r2SCAN+D3(BJ) gives H$_{2}$AlBr$_{5}$ (#1) a volume of 27.4 Å³/atom.
r²SCAN gives PbTa$_{3}$ (#123) (remark: without LO-TO splitting) a highest zone-center phonon frequency of 186 cm-1.
HSE06 predicts that AuAgSe (#11) has a volume of 27.0 Å³/atom.
PET-OMat-S (machine-learned potential) gives NbGaO$_{4}$ (#216) (+0.75% uniaxial strain along [110]) an energy relative to the unstrained cell of 0.237 meV/atom and a uniaxial stress, positive in tension of 0.386 GPa.
PBEsol gives AgZnSbO4 (I-4) an elastic constant C33 of 54.99 GPa, an elastic constant C44 of 14.47 GPa, a Poisson's ratio (Hill average) of 0.419, a longitudinal speed of sound in a polycrystal of 3.611 km/s, a transverse speed of sound in a polycrystal of 1.345 km/s and an elastic Debye temperature of 178.7 K.
rMS-RPBEl predicts that Zr5VN6 (P-3m1) (remark: not the ground state; doubtful) has a formation energy of -1.47 eV/atom.
r²SCAN predicts that Al$_{2}$In$_{2}$P$_{3}$As (#160) (+2% uniaxial strain along [0001]) has a theoretical band gap of 1.16 eV.
optB88-vdW gives Mo2Si3C5 (R3m) (-1% uniaxial strain along [0001]) a density of states within about 0.2 eV of the Fermi level of 0.335 states/eV per atom.
r²SCAN gives GaMn$_{2}$Ti (#225) (+2.4% biaxial strain in the (001) plane, other dimensions held) (remark: doubtful; without LO-TO splitting) a highest zone-center phonon frequency of 231 cm-1.
PBEsol+SOC gives half-Heusler NbCoSb (#216) a density of states within about 0.2 eV of the Fermi level of 1.559 states/eV per atom.
HSE06 gives TeSnO$_{4}$ (#198) a mean electron effective mass of 0.82 m_e.
HSE06 predicts that Y2RuPtZn (Imm2) has a bulk modulus of 114 GPa.
PBEsol gives Cr$_{4}$NbZr (#216) a density of states within about 0.2 eV of the Fermi level of 0.657 states/eV per atom.
optB88-vdW gives Rh$_{2}$FeTi$_{3}$ (#123) (remark: doubtful: it includes the strain energy of another functional's geometry) a formation energy of -0.66 eV/atom.
PBEsol predicts that Ca6HfSe7S (I4mm) has a static dielectric constant of 13.0.
PBEsol predicts that In$_{2}$GaZnAu$_{4}$Ba$_{2}$ (#21) has a lowest optical phonon at the zone centre (negative if imaginary) of 21.59 cm⁻¹.